First-principles data

spinel MgLu$_{2}$S$_{4}$ by r²SCAN → average vibrational frequency of the lutetium atoms 104 cm-1, average vibrational frequency of the magnesium atoms 240 cm-1, average vibrational frequency of the sulfur atoms 242 cm-1
ordered Ge$_{0.75}$Si$_{0.25}$ [#115] by r²SCAN → average vibrational frequency of the germanium atoms 192 cm-1, average vibrational frequency of the silicon atoms 332 cm-1
MnMgLa$_{2}$O$_{6}$ [#148] by r²SCAN+U → average vibrational frequency of the lanthanum atoms 128 cm-1, average vibrational frequency of the magnesium atoms 367 cm-1, average vibrational frequency of the manganese atoms 357 cm-1, average vibrational frequency of the oxygen atoms 408 cm-1
VK$_{3}$O$_{3}$S [#11] by r²SCAN → average vibrational frequency of the potassium atoms 122 cm-1, average vibrational frequency of the vanadium atoms 393 cm-1, average vibrational frequency of the oxygen atoms 390 cm-1, average vibrational frequency of the sulfur atoms 199 cm-1
IrGeP [#31] by r²SCAN → average phonon wavenumber 239 cm-1, equivalent Debye temperature for the first phonon frequency moment 458 K, maximum phonon gap 22 cm-1, E$_{ZPE}$ 44.4 meV/atom, gravimetric heat capacity at constant volume (298 K) 0.223 kJ/(kg K)
Cs$_{2}$PoI$_{6}$ [#225] by r²SCAN+rVV10 → average vibrational frequency of the cesium atoms 38 cm-1, average vibrational frequency of the polonium atoms 96 cm-1, average vibrational frequency of the iodine atoms 64 cm-1
CsGdMo2O8 [P2/c] by r²SCAN → average vibrational frequency of the cesium atoms 53 cm-1, average vibrational frequency of the gadolinium atoms 128 cm-1, average vibrational frequency of the molybdenum atoms 284 cm-1, average vibrational frequency of the oxygen atoms 434 cm-1
Ni$_{4}$ZrHf$_{2}$As$_{4}$ [#6] by r²SCAN → average vibrational frequency of the hafnium atoms 121 cm-1, average vibrational frequency of the zirconium atoms 183 cm-1, average vibrational frequency of the nickel atoms 171 cm-1, average vibrational frequency of the arsenic atoms 195 cm-1